cubic Nb3Pt(110)/cubic InSb(110) by r²SCAN+rVV10 with HSE06 band edges (remark: this method failed a lab check: a barrier's change between two metals on one substrate) -> electron barrier -0.174 eV, hole barrier 0.263 eV
Sr0.5Pb0.5HfO3/PbTiO3 heterostructure (substrate: PrScO3(001)) by a dielectric-dependent hybrid + SOC -> hole barrier from the first layer into the second -0.284 eV, theoretical first layer's gap 4.15 eV, theoretical second layer's gap 2.30 eV
cubic YZn(111)/TiSi2(010) (Fddd) interface by r²SCAN+rVV10 -> work of separation 3.42 J/m², shortest distance across 2.83 Å, contact potential -2.18 eV
Pnma GeSe(001) on Pa-3 FeS2(100) by r²SCAN+rVV10 -> work of separation 0.646 J/m², shortest distance across 2.33 Å, interface dipole -0.498 eV
cubic Fe(110)/tetragonal CuAlSe2(110) interface by r²SCAN+rVV10 -> shortest distance across 2.35 Å, interface dipole 0.638 eV
tetragonal ZrS(001)/cubic LiCl(100) interface by r²SCAN+rVV10 (remark: this method failed a lab check: work of separation) -> work of separation 0.704 J/m²
F-43m GaP(110) on C2/c Y2MoO6(100), fit 2 by r²SCAN+rVV10 -> work of separation 0.532 J/m², shortest distance across 1.62 Å, interface dipole 0.0112 eV
AgZr/ZrO2 by DFT (r2SCAN) (remark: a learned potential made the glass) -> work function of the parted electrode 3.54 eV, unrelaxed work of separation 2.26 J/m²
I-43d Bi4Ge3O12(100) on C2/c BiVO4(010) by r²SCAN+rVV10 with HSE06 band edges -> valence offset (film less substrate) -0.384 eV, conduction offset (film less substrate) 1.06 eV
amorphous B2Hf2O7 on GaN by r²SCAN with hybrid band edges (remark: a learned potential made the glass) -> hole barrier 1.37 eV
Pnna BiNbO4(010) on R-3m MgB9N(0001) by r²SCAN+rVV10 -> work of separation 1.81 J/m², shortest distance across 1.45 Å, interface dipole -2.18 eV
cubic LiBr(100)/rhombohedral KPrTe2(0001) interface, fit 2 by r²SCAN+rVV10 -> work of separation 0.164 J/m², shortest distance across 3.31 Å, interface dipole 0.461 eV
CrNi2S4 in #74 by r²SCAN+rVV10 -> largest atomic moment 2.53 μB, magnetisation 0.23 T, size of the spin polarisation at Fermi level 66 %
Pm-3m SrTiO3(100) on Fm-3m RbF(100) by r²SCAN+rVV10 -> work of separation 1.70 J/m², shortest distance across 2.08 Å, interface dipole 2.49 eV
rhombohedral BaTiF6(11-20)/trigonal HfS2(0001) by r²SCAN+rVV10 with HSE06 band edges -> valence offset (film less substrate) -3.76 eV, conduction offset (film less substrate) 1.03 eV
half-Heusler LiZnN(110)/cubic CdS(110) interface by r²SCAN+rVV10 -> work of separation 0.976 J/m², shortest distance across 2.25 Å, interface dipole -1.55 eV
P0.7Mg0.3O2.05 gate dielectric on GaN by r²SCAN with hybrid band edges (remark: a learned potential made the glass) -> hole barrier 2.16 eV
perovskite LaLuO3(100)/tetragonal BaTiO3(110) interface by r²SCAN+rVV10 -> work of separation 2.72 J/m², shortest distance across 1.98 Å, interface dipole -0.487 eV
Zn3Ti/Al2O3 by DFT (r2SCAN) (remark: a learned potential made the glass) -> work function of the parted electrode 3.97 eV, unrelaxed work of separation 1.16 J/m²
Ge(001) with a Hf overlayer by r²SCAN with HSE06 band edges -> electron barrier 0.351 eV, hole barrier 0.302 eV [lab value: Hf on Ge: Schottky barrier for electrons = 0.64 eV (300 K, n-type, highest reported value)]
Fm-3m Co2MnSi(211) on Pnma Ca2Si(001) by r²SCAN+rVV10 -> shortest distance across 2.29 Å, interface dipole 1.57 eV
rhombohedral Ga2O3(0001)/hexagonal Li3As(0001) interface by r²SCAN+rVV10 -> work of separation 1.75 J/m², shortest distance across 1.87 Å, interface dipole 1.56 eV
P6222 NbGe2(10-10) on P4/nmm AgLaOS(102) by r²SCAN+rVV10 -> shortest distance across 1.92 Å, interface dipole 0.250 eV
Fd-3m Si(110) on Pnma Ca2GeO4(010) by r²SCAN+rVV10 with HSE06 band edges -> valence offset (film less substrate) 3.46 eV, conduction offset (film less substrate) -0.873 eV